Calculated properties

methylated amorphous SiO2 (a model of SiOCH), with 2.8 Si-CH3 and 1.4 OH per nm², reaction O-H* + MoF6 → O-MoF5* + HF, 1.45 nm² cell / r2SCAN+rVV10 (remark: one patch of a glass that a learned potential made; the slab may have a lower form) / q_B(reacting O, TS) from Bader charge analysis: -1.38 e / q_B(reacting H, TS) from Bader charge analysis: 0.70 e / q_B(reacting Mo, TS) from Bader charge analysis: 3.17 e / q_B(reacting F, TS) from Bader charge analysis: -0.68 e